Simulation summary

Q: What does RPBE ΔSCF on r²SCAN+rVV10 geometries give for a surface Ta atom (bonded to 5 N, and to F and C of the adsorbate; 0.1 Å below the adsorbate-free surface's top heavy atom) beside reacted hexafluorobutadiene (split into C4F2 (on N and Ta) and 4 × F (on Ta)) on distorted form of the adsorbate-free c-TaN(100) surface (coverage 0.65 per nm²) (remark: its lab check passed, but had no case like this; the thin slab distorts; the surface is metastable, as it has a lower form; the slab is probably too thin, so it may be 0.4 eV off; its calibration, in a metal, may not carry over; other products may be lower)?
A: The binding energy of the Ta 4f7/2 photoemission line (zero at the Fermi level, calibrated using one measured line) is 24.80 eV.